Calculated properties

Pb2Cd3SeTe4 (I4mm) by PBEsol => mean atomic volume 29 Å^3/atom
BiLa₃Sb₃Y (Amm2) by PBEsol => mean atomic volume 33 Å^3/atom